Simulation summary

Fe₂P₂S₃Se₃ (#8), sheet, 2 layers / rVV10 / average DOS within approximately ±0.2 eV of the Fermi level: 0.607 states/eV per atom / spin polarization near the Fermi level: -32.16 % / maximum site-projected spin moment: 3.223 Bohr magnetons
NiAs-type chromium antimonide, (101̄0) slab, 3.4 Å film / DFT (PBEsol) / average DOS within approximately ±0.2 eV of the Fermi level: 0.866 states/eV per atom / spin polarization near the Fermi level: 48.24 % / maximum site-projected spin moment: 3.078 Bohr magnetons
MoWGeSi₃ (#38), (010) slab, 6.8 Å film / DFT (PBEsol) / average DOS within approximately ±0.2 eV of the Fermi level: 0.661 states/eV per atom
Hf₂P₃I₃ (#6), sheet, 1 layer / DFT (PBE) (remark: doubtful: differences from other cells or methods may come from unequal k-meshes, smearings or other settings) / average DOS within approximately ±0.2 eV of the Fermi level: 0.230 states/eV per atom
ZnCu₂ (#63), (001) slab, 9.2 Å film / revPBE+D3(BJ) (remark: doubtful) / average DOS within approximately ±0.2 eV of the Fermi level: 0.287 states/eV per atom
NiPd₂IrGe₂ (#115), (001) slab, 6.4 Å film / DFT (PBE) / average DOS within approximately ±0.2 eV of the Fermi level: 0.707 states/eV per atom
fcc palladium, (001) slab, 11.6 Å film / r2SCAN+SOC / average DOS within approximately ±0.2 eV of the Fermi level: 1.965 states/eV per atom
Al₂CuCo (#123) / DFT (PBEsol) / average DOS within approximately ±0.2 eV of the Fermi level: 0.475 states/eV per atom / mean magnitude of the group velocity on the Fermi surface: 4.436 10⁵ m/s / maximum site-projected spin moment: 0.002 Bohr magnetons / shear modulus (VRH average): 75.89 GPa / Young's modulus (Voigt–Reuss–Hill average): 196.2 GPa / elastic constant C11: 225.0 GPa
CrMoC₂ (#164) / rev-vdW-DF2 / average DOS within approximately ±0.2 eV of the Fermi level: 0.448 states/eV per atom / mean magnitude of the group velocity on the Fermi surface: 3.019 10⁵ m/s
osbornite (titanium nitride), (110) slab, 9.0 Å film / PW91 / average DOS within approximately ±0.2 eV of the Fermi level: 0.406 states/eV per atom
IrWO₄ (#65), (100) slab, 13.1 Å film / DFT (PBE) / average DOS within approximately ±0.2 eV of the Fermi level: 0.478 states/eV per atom
PtRh (#166), (112̄0) slab, 8.2 Å film / DFT (PBEsol) / average DOS within approximately ±0.2 eV of the Fermi level: 1.800 states/eV per atom
PtCoFe₂ (#71), (010) slab, 4.3 Å film / DFT (PBE) / average DOS within approximately ±0.2 eV of the Fermi level: 1.023 states/eV per atom / spin polarization near the Fermi level: -63.11 % / maximum site-projected spin moment: 2.991 Bohr magnetons
ZrCaSb₂ (#166) / PBE+rVV10L / average DOS within approximately ±0.2 eV of the Fermi level: 0.253 states/eV per atom / mean magnitude of the group velocity on the Fermi surface: 5.898 10⁵ m/s
beryllium (#194), (112̄0) slab, 3.4 Å film / DFT (r2SCAN) / average DOS within approximately ±0.2 eV of the Fermi level: 0.143 states/eV per atom
PtNi3 (C2/m) / DFT (PBEsol) / average DOS within approximately ±0.2 eV of the Fermi level: 1.633 states/eV per atom / spin polarization near the Fermi level: -73.85 % / maximum site-projected spin moment: 0.708 Bohr magnetons